Computed values

With r2SCAN, we obtain for Au3CaSi (P4/nmm, #129) a theoretical VBM–CBM gap of 0.00 eV.

With r2SCAN, we obtain for Ni12Nd2As7 (P-6, #174) a N(E_F) of 0.47 per eV per atom.

Calculations on SnRa2O4 (I4/mmm, #139) with r2SCAN yield a heat of formation of -2.49 eV per atom.

Calculations on AlInSrF6 (P312, #149) with r2SCAN yield a conduction-band density-of-states effective mass of 2.1 mₑ, an effective density of states at the conduction band edge at 300 K of 7.6e+19 per cm³, a ΔE to next CB of 0.95 eV, an effective hole mass of 2.4 mₑ, a hole density-of-states effective mass of 3.6 mₑ and a VB effective density of states at 300 K of 1.7e+20 per cm³.

Calculations on Cs4NpO5 (I4/m) with r²SCAN+rVV10 yield a minimum Np–O interatomic distance of 2.02 angstrom and a minimum Cs–O interatomic distance of 2.97 angstrom.

Calculations on LaAl3Ge (I4mm) with r2SCAN yield a theoretical VBM–CBM gap of 0.00 eV.

With r2SCAN, we obtain for Co4MgSc5 (P4/mmm, #123) (remark: metallic, and in good metals electrons carry most of the heat) a bulk modulus divided by modulus of rigidity of 1.49, a longitudinal sound velocity v_L of 5.67 km s⁻¹, a speed of sound (transverse waves) of 3.37 km s⁻¹, a v_m of 3.74 km s⁻¹, a T_Debye of 431 K and a lower limit of lattice thermal conductivity of 1.0 W m⁻¹ K⁻¹.

With r2SCAN, we obtain for Pd6Ca2B (Fm-3m, #225) a real part ε_1 of the complex permittivity for 633 nm light of -3.0 and an ε″(633 nm) of 19.